Simulation summary

When CoPt2Cu [P4/mmm] is calculated with DFT-r2SCAN, the elastic shear modulus is 80 GPa and the Young's modulus (Y) is 214 GPa.
When LiSr3AlSb2Se2 [P2_1/c] is calculated with r²SCAN+rVV10, the bulk modulus B is 43 GPa.
We ran DFT-r2SCAN on NaSrTaSiO6 [F-43m] and found that its volumetric mass density is 6.42 g/cm³, its energy relative to competing phases is 97 meV/atom and its cohesive energy per atom is 6.24 eV/atom.
When K2Pb2O3 [I2_13] is calculated with DFT-HSE06, the computed direct band gap is 2.44 eV.
When clinopyroxene ZnSiO3 is calculated with r²SCAN+rVV10, the elastic shear modulus is 55 GPa and the Young's modulus (Y) is 139 GPa.
When Cs2Sc4S5 [P-3m1] is calculated with r²SCAN+rVV10, the atomic volume is 24.2 Å^3/atom.
We ran HSE06+D3 on Na2Cd2S3 [R-3m] and found that its computed direct band gap is 2.57 eV and its volumetric mass density is 4.41 g/cm³.
We ran DFT-r2SCAN on KTi4O4N2 [P21/m] and found that its formation enthalpy is -2.64 eV/atom.
We ran r²SCAN+rVV10 on KNbTe2 [P2_1/m] and found that its formation enthalpy is -0.78 eV/atom.
We ran r²SCAN+rVV10, against HSE06's band edges on interstitial H in KNa5As2 [Immm] and found that its E_f(H_i⁺, E_F = E_VBM) is 0.34 eV.
We ran a hydrogen-like model (on r²SCAN's band mass) on N incorporated on the Se sublattice in Be3SeS2 [Pmc2_1] (remark: a hydrogen-like estimate) and found that its E_A − E_V is 0.15 eV and its depth of the deepest CTL from the closest band edge is 0.15 eV.
When IrCuB [Fdd2] is calculated with DFT-r2SCAN, the elastic shear modulus is 72 GPa and the Young's modulus (Y) is 193 GPa.
When TiNi14Si [C2/m] is calculated with DFT-r2SCAN, the maximum magnetic moment on an individual atom is 0.73 μB, the magnetization is 0.42 T, the unsigned degree of spin polarisation at E_F is 54 % and the min(E_non-FM) − E_FM is 5 meV per magnetic atom.
When NaSc7Ta4WC9F6 [Cm] is calculated with DFT-r2SCAN, the formation enthalpy is -1.68 eV/atom.
When Ca4MgTe3Se2 [C2/m] is calculated with DFT-r2SCAN, the computed band-gap energy is 2.21 eV.
We ran HSE06 with spin-orbit coupling where it matters, at 300 K on Cd(ClO4)2 [Pa-3] (carriers: electrons) and found that its m*_DOS,e (HSE06) is 0.48 m0.